## FeIr₃ [P6₃/mmc, hexagonal], (101̄2) surface
r2SCAN results
surface energy: 2.64 J m-2

## BaPb₂MgCd₄O₈ [I4/mmm, tetragonal], (001) surface
r2SCAN results
surface energy: 0.27 J m-2

## LiCu₅V₂O₈ [P4̄2m, tetragonal], (112) surface
r²SCAN+U+rVV10 results
surface energy: 0.76 J m-2

## SbO₂F [C2/c, monoclinic], (100) surface
r2SCAN results
remark: may be polar
surface energy: 1.24 J m-2

## Rb₂SnO₃ [Cmcm, orthorhombic], (111) surface
r2SCAN results
surface energy: 0.56 J m-2

## Ti₃BeO [Cmcm, orthorhombic], (130) surface
r2SCAN results
surface energy: 1.99 J m-2

## VCrMn4Co6B6 [Pm], (201) surface
r2SCAN results
surface energy: 2.81 J m-2

## Be₆SiP₂S [P4̄m2, tetragonal], (102) surface
r²SCAN+rVV10 results
remark: may be polar
surface energy: 0.94 J m-2

## NaSr₂CdSnBi [P3m1, trigonal], (112̄0) surface
r²SCAN+rVV10 results
surface energy: 0.70 J m-2

## orthorhombic MgSnN₂, (110) surface
r2SCAN results
remark: may be polar
surface energy: 1.84 J m-2

## CsAuGeS₄ [P4₂/mnm, tetragonal], (001) surface
r2SCAN results
surface energy: 0.14 J m-2

## HfTi7 [P-6m2], (10-10) surface
r2SCAN results
surface energy: 2.15 J m-2